DFT results

## wurtzite-structure AlN containing 12.5 at.% strontium and 12.5 at.% silicon relative to total cations, stress-free, one quasi-random Al36Sr6Si6N48 cell, lowest unconstrained path found for polarization reversal in 48 formula units
r2SCAN+rVV10 results
remark: not checked against measurements
switching barrier Eb: 58.9 meV per formula unit

## polar Pca2₁ phase of Hf0.5Zr0.5O2 with 6.25 cat.% Er and compensating vacancies on 1.56% of O sites, (001) film at +2% biaxial strain, one quasi-random Hf15Zr15Er2O63 cell, lowest unconstrained path found for polarization reversal in 32 formula units
HSE06 on r2SCAN+rVV10 geometries results
remark: not checked against measurements; the path passes a structure below both polar states; may be too low; its saddle is one of uniform reversal
switching barrier Eb: 5.5 meV per formula unit

## polar Pca2₁ phase of Hf0.75Zr0.25O2 with 3.12 cat.% Ca and compensating vacancies on 1.56% of O sites, stress-free, one quasi-random Hf23Zr8CaO63 cell, uniform polarization reversal with oxygen crossing the cation planes, through Pbcm
PBEsol results
remark: not checked against measurements
switching barrier Eb: 158.3 meV per formula unit
reaction energy of polarization switching, E_final − E_initial, without dopant rearrangement: -1.2 meV per formula unit
Ps along c (ΔP/2): 65.9 μC/cm2

## wurtzite-structure AlN containing 16.7 at.% magnesium and 16.7 at.% hafnium relative to total cations, (0001) film at -3% biaxial strain, one quasi-random Al32Mg8Hf8N48 cell, lowest unconstrained path found for polarization reversal in 48 formula units
r2SCAN+rVV10 results
remark: not checked against measurements
switching barrier Eb: 68.3 meV per formula unit

## Pca2₁ Hf0.5Zr0.5O2 with 12.5% Ce on the cation sites, (001) film at -2% biaxial strain, one quasi-random Hf14Zr14Ce4O64 cell, uniform polarization reversal through the tetragonal structure
r2SCAN+rVV10 results
remark: not checked against measurements
switching barrier Eb: 40.6 meV per formula unit
reaction energy of polarization switching, E_final − E_initial, without dopant rearrangement: 4.9 meV per formula unit
Ps along c (ΔP/2): 53.6 μC/cm2

## polar Pca2₁ phase of HfO2 with 6.25 cat.% Y and compensating vacancies on 1.56% of O sites, (111) film at +3% biaxial strain, one quasi-random Hf30Y2O63 cell, uniform polarization reversal through the tetragonal structure
PBEsol results
remark: not checked against measurements; the tetragonal structure is no minimum here, so the path may pass by others
switching barrier Eb: 30.2 meV per formula unit
reaction energy of polarization switching, E_final − E_initial, without dopant rearrangement: 11.8 meV per formula unit
Ps along c (ΔP/2): 39.3 μC/cm2